{"formula": "low-density a-InGaZnO₄ model with ρ = 5.24 g·cm⁻³", "case": "O atom (bonded to 2 In and 2 Zn; 3.13 Å from the defect) at interstitial H (charge -1; as H on metal; nearest metals In at 1.8 Å, In at 2.8 Å, Ga at 3.0 Å, Zn at 3.2 Å and In at 3.3 Å)", "xc": "LAK on r²SCAN geometries", "remark": "such values missed their lab check; a learned potential made the glass; usually not the lowest form at this charge; includes a lasting rearrangement of the glass", "C_Q(¹⁷O) [MHz]": 5.13}